Computed values

Ga dangling bond (backed by three N) with added O near the interface of SiO2 on the polar faces of GaN, 0.6 Å into the GaN from interface 1, the Ga face, (0001), of GaN against SiO2 by HSE06 (remark: one site in one model; the passivant also bonds to other atoms; this method missed its lab check) → isotropic O-17 hyperfine coupling constant of the atom with the largest spin density, charge state 0 -28.4 MHz
an In vacancy with added H near the interface of amorphous HfO2 on amorphous In2O3, 3.0 Å into the amorphous In2O3 from interface 1 by HSE06 (remark: one site in one model; a broken-symmetry spin state; its depth differs with its charge; this method missed its lab check) → isotropic O-17 hyperfine coupling constant of the atom with the largest spin density, charge state +3 -75.2 MHz